DFT results

compound & space group & theory & remark & result \\
\hline
Al₄Fe₂Mn & R3̄m, no. 166 & r2SCAN meta-GGA & - & average DOS within approximately ±0.2 eV of the Fermi level 0.309 states/eV per atom; spin polarisation near the Fermi level -0.35 %; largest local spin magnetic moment μ_spin 3.234 Bohr magnetons; orbital contribution to the magnetic moment of the most magnetic element 0.012 Bohr magnetons \\
barium antimonate & C2/c, no. 15 & SevenNet-0 (machine-learned potential) & - & formation energy from the elements -1.92 eV/atom \\
Zr₂Y₂S₇ & C2/m, no. 12 & SCAN0 & - & calculated Eg 3.47 eV \\
SnCdCs₂TeSe₃ & Cmm2, no. 35 & r²SCAN+D3(BJ)-ATM & doubtful: it includes the strain energy of another functional's geometry & ΔE vs. Cm order -0.781 meV atom⁻¹ \\